With r2SCAN+rVV10, we obtain for KZnAsTe3 (P21/m) a mean atoms-in-molecules (AIM) basin volume for K of 22.5 Å^3, a mean atoms-in-molecules (AIM) basin volume for Zn of 16.0 Å^3, a mean atoms-in-molecules (AIM) basin volume for As of 20.4 Å^3 and a mean atoms-in-molecules (AIM) basin volume for Te of 42.4 Å^3.

Calculations on LaAu2As2 (I4/mmm) with DFT (r2SCAN) yield a mean atoms-in-molecules (AIM) basin volume for La of 22.7 Å^3, a mean atoms-in-molecules (AIM) basin volume for Au of 21.2 Å^3 and a mean atoms-in-molecules (AIM) basin volume for As of 21.3 Å^3.

Calculations on BaMnB2O5 (P21/c) with r2SCAN+U yield a mean atoms-in-molecules (AIM) basin volume for Ba of 23.8 Å^3, a mean atoms-in-molecules (AIM) basin volume for Mn of 11.6 Å^3, a mean atoms-in-molecules (AIM) basin volume for B of 1.6 Å^3 and a mean atoms-in-molecules (AIM) basin volume for O of 15.7 Å^3.

Calculations on SrAu2In4 (Cmmm) with DFT (r2SCAN) yield a mean atoms-in-molecules (AIM) basin volume for Sr of 20.3 Å^3, a mean atoms-in-molecules (AIM) basin volume for Au of 29.3 Å^3 and a mean atoms-in-molecules (AIM) basin volume for In of 24.1 Å^3.

Calculations on Y2Ag3SbSe6 (C2/m) with DFT (r2SCAN) yield a mean atoms-in-molecules (AIM) basin volume for Ag of 19.9 Å^3, a mean atoms-in-molecules (AIM) basin volume for Y of 15.3 Å^3, a mean atoms-in-molecules (AIM) basin volume for Sb of 22.0 Å^3 and a mean atoms-in-molecules (AIM) basin volume for Se of 29.4 Å^3.

With DFT (r2SCAN), we obtain for AgZn4Ga4 (I4/mmm) a mean atoms-in-molecules (AIM) basin volume for Ag of 18.0 Å^3, a mean atoms-in-molecules (AIM) basin volume for Zn of 14.7 Å^3 and a mean atoms-in-molecules (AIM) basin volume for Ga of 16.9 Å^3.

With r2SCAN+rVV10, we obtain for LiEuBr4 (I41/a) a mean atoms-in-molecules (AIM) basin volume for Li of 3.9 Å^3, a mean atoms-in-molecules (AIM) basin volume for Eu of 18.2 Å^3 and a mean atoms-in-molecules (AIM) basin volume for Br of 36.1 Å^3.

Calculations on AgV6O15 (P-1) with r2SCAN+U yield a mean atoms-in-molecules (AIM) basin volume for Ag of 18.3 Å^3, a mean atoms-in-molecules (AIM) basin volume for V of 6.7 Å^3 and a mean atoms-in-molecules (AIM) basin volume for O of 13.4 Å^3.